Computed values

TiAl2 (space group Cmmm) (+0.75% biaxial strain in the (100) plane) was studied in EAM (force field), where its total energy per atom referenced to zero strain equals 0.314 meV per atom and its half-trace of the in-plane stress tensor (compression negative) equals 0.334 GPa.
scheelite-type BaWO4 (space group I41/a) (-2.4% uniaxial strain along [001]) was studied in mBEEF, where its total energy per atom referenced to zero strain equals 1.989 meV per atom and its applied uniaxial stress (σ > 0 for tension) equals -1.353 GPa.
Within r2SCAN meta-GGA, rhombohedral Mn₂MoN (space group R3m) (-2% (11-20) biaxial strain) (remark: doubtful) is found to have a total energy per atom referenced to zero strain of 6.083 meV per atom and a half-trace of the in-plane stress tensor (compression negative) of -2.732 GPa.
Within rev-vdW-DF2, orthorhombic Pb₂SnS₃ (space group Amm2) (uniaxially strained by -0.5% along [001]) is found to have a total energy per atom referenced to zero strain of 0.134 meV per atom and an applied uniaxial stress (σ > 0 for tension) of -0.273 GPa.